DFT results

clean Cu(111) surface, surface Cu atom (bonded to 9 Cu, and to P of the adsorbate; level with the adsorbate-free surface's top heavy atom) beside reacted POCl3 (split into Cl2OP (on Cu) and Cl (on Cu)), coverage 1.14 × 10¹⁴ cm⁻²
functional: r2SCAN on r2SCAN+rVV10 geometries
remark: other products may be lower
ground-state Bader charge of Cu: -0.01 e
Cu Bader charge (core-hole state, incl. hole charge): 0.49 e

Cu atom occupying an Ru site in amorphous Ru37Ta37N26, site-averaged
functional: r2SCAN
remark: a learned potential made the glass
Q_B(Cu): -0.18 e
Bader volume of Cu: 12.8 Å3
local magnetic moment of Cu: 0.0 Bohr magnetons
nearest-neighbour distance from Cu: 2.23 Å

tetragonal tantalum metal in P42/mnm, Cu on a lattice site (Cu_Ta), energetically preferred site among the inequivalent ones
functional: r2SCAN
net Bader charge of copper: -0.96 e
magnetic moment on the Cu atom: 0.0 Bohr magnetons
V_rel: -7.7 Å3
minimum Cu-Ta distance: 2.65 Å

Cu atom dissolved interstitially in amorphous Mo2C, starting positions at the largest voids, after relaxation, mean over sites
functional: r2SCAN
remark: a learned potential made the glass
q_Bader(Cu) at the energy minimum: -0.16 e
V_Bader(Cu) at the energy minimum: 11.0 Å3
magnetic moment of Cu at rest: 0.0 Bohr magnetons
shortest Cu–X distance (X = any atom), relaxed geometry: 2.02 Å

an extra Cu atom in amorphous La2Hf2O7, charge -1, mean over cells' lowest sites
functional: r2SCAN
remark: a learned potential made the glass
Q_B(Cu): -0.41 e
net spin magnetization: 0 Bohr magnetons

tetragonal tungsten silicide in I4/mmm, vacancy-mediated migration of Cu, replacing silicon, with a silicon-site vacancy as its partner
functional: r2SCAN
QTAIM (Bader) net atomic charge of Cu at the saddle point: -0.04 e
transition-state copper magnetic moment: 0.0 Bohr magnetons
relaxation volume at the saddle point: 0.5 Å3
d_min(Cu-Si) at the TS: 2.45 Å
d_min(Cu-W) at the TS: 2.46 Å

Cu atom dissolved interstitially in amorphous SiO2, q = +1, mean over supercells
functional: r2SCAN
remark: a learned potential made the glass
Bader charge of Cu at the migration saddle point: 0.79 e
transition-state total magnetic moment for migration: 0 Bohr magnetons
distance from Cu to its nearest atom at the transition state of migration: 2.07 Å
glass strain energy at the top of the migration barrier: 0.53 eV